DFT results

When RbAuNpSe3 (Cmcm) is calculated with r²SCAN+rVV10, the enthalpy of formation is -1.28 eV atom⁻¹.
We ran DFT-r2SCAN on the strontium nickel platinum antimonide Sr2NiPt3Sb4 (P-4m2) and found that its absorptive part of the interband relative permittivity at 0.5 eV is 57, its absorptive part of the interband relative permittivity at 0.75 eV is 35, its absorptive part of the interband relative permittivity at 1 eV is 25, its absorptive part of the interband relative permittivity at 1.25 eV is 25, its absorptive part of the interband relative permittivity at 1.5 eV is 13 and its absorptive part of the interband relative permittivity at 2 eV is 10.
We ran DFT-r2SCAN on intermetallic CoNi2Ir3 (C2/m) and found that its magnetic moment is 0.80 μB/atom.
When NbVO5 (Pnma) is calculated with DFT-r2SCAN, the abs(C_Q) for V is 1.29 MHz and the maximum vanadium nuclear quadrupole resonance (NQR) frequency is 0.269 MHz.
When C7H5F2NO2 (P2_12_12_1) is calculated with r²SCAN+rVV10, the C 2p electron count per atom (filled states) is 2.6, the carbon 2p band centre (filled states only, valence band top at zero) is -4.91 eV, the H 1s electron count per atom (filled states) is 0.6, the hydrogen 1s band centre (filled states only, valence band top at zero) is -6.37 eV, the O 2p electron count per atom (filled states) is 4.6 and the oxygen 2p band centre (filled states only, valence band top at zero) is -3.42 eV.
We ran DFT-r2SCAN on the barium platinum gallium germanide BaPt2GaGe (I4mm) and found that its abs(C_Q) for Ga is 20.6 MHz, its maximum gallium nuclear quadrupole resonance (NQR) frequency is 10.3 MHz, its electric field gradient (EFG) V_zz at germanium nuclei is 4.67 ×10²¹ V/m², its η of the EFG at Ge is 0.00, its abs(C_Q) for Ge is 22.1 MHz and its maximum germanium nuclear quadrupole resonance (NQR) frequency is 3.69 MHz.
When Na4Zr2Ge3O12 (R-3c) is calculated with DFT-r2SCAN, the electric field gradient (EFG) V_zz at zirconium nuclei is 4.12 ×10²¹ V/m², the η of the EFG at Zr is 0.00, the abs(C_Q) for Zr is 17.5 MHz, the maximum zirconium nuclear quadrupole resonance (NQR) frequency is 5.26 MHz, the electric field gradient (EFG) V_zz at germanium nuclei is 2.60 ×10²¹ V/m² and the η of the EFG at Ge is 0.64.
We ran r²SCAN+rVV10 on the potassium silver thorium sulfide K2Ag2ThS4 (C2/m) and found that its K 3p electron count per atom (filled states) is 6.0, its potassium 3p band centre (filled states only, valence band top at zero) is -13.70 eV, its Ag 4d electron count per atom (filled states) is 9.8, its silver 4d band centre (filled states only, valence band top at zero) is -3.72 eV, its Th 6d electron count per atom (filled states) is 2.3 and its Th 5f electron count per atom (filled states) is 0.7.